We ran DFT (r2SCAN) on Sc6As2TeSe3 in C2/m and found that its dNN(Sc–Se) is 2.65 angstrom, its dNN(Sc–As) is 2.67 angstrom and its dNN(Sc–Te) is 2.91 angstrom.

We ran DFT (r2SCAN) on BaYRh4 in F-43m and found that its shortest Rh–Rh distance is 2.70 angstrom, its dNN(Ba–Rh) is 3.18 angstrom and its dNN(Y–Rh) is 3.18 angstrom.

We ran DFT (r2SCAN) on Cu7Ag in R-3m and found that its shortest Cu–Cu distance is 2.51 angstrom and its shortest Ag–Ag distance is 2.61 angstrom.

We ran r²SCAN+rVV10 on Pb2CuBr5 in C2/c and found that its dNN(Cu–Br) is 2.39 angstrom and its dNN(Pb–Br) is 2.98 angstrom.

We ran DFT (r2SCAN) on Sr5CaAg2 in Immm and found that its dNN(Sr–Ag) is 3.23 angstrom and its dNN(Sr–Ca) is 4.15 angstrom.

We ran r²SCAN+rVV10 on Rb4LaCe3Te8 in R-3m and found that its dNN(Ce–Te) is 3.22 angstrom, its dNN(La–Te) is 3.24 angstrom and its dNN(Rb–Te) is 3.64 angstrom.

We ran DFT (r2SCAN) on AmZrO3 in Pnma and found that its dNN(Zr–O) is 2.12 angstrom and its dNN(Am–O) is 2.47 angstrom.

When LiTiCoGe in F-43m is calculated with DFT (r2SCAN), the dNN(Li–Ge) is 2.51 angstrom and the dNN(Ti–Co) is 2.51 angstrom.